Simulation summary

| Formula | Case | Functional | Remark | Result |
|---|---|---|---|---|
| bare (10-10) face of AlN | surface Al atom (bonded to 3 N, and to F of the adsorbate; level with the adsorbate-free surface's top heavy atom; one of 4 alike) beside reacted MoF6 (split into F4Mo (on Al and N) and 2 × F (on Al)), adsorbate coverage of 1.08 per nm² | r2SCAN on r2SCAN+rVV10 geometries | other products may be lower | ground-state Bader charge of Al 2.42 e; Al Bader charge (core-hole state, incl. hole charge) 2.75 e; initial-state Al 2p3/2 CLS range over like atoms (max − min) 1.01 eV |
| bare Al(111) | surface Al atom (bonded to 9 Al, and to W of the adsorbate; 0.1 Å below the adsorbate-free surface's top heavy atom) beside intact adsorbed WCl5, coverage 0.91 per nm² | r2SCAN on r2SCAN+rVV10 geometries | may be in another magnetic state | ground-state Bader charge of Al 0.32 e; Al Bader charge (core-hole state, incl. hole charge) -1.56 e |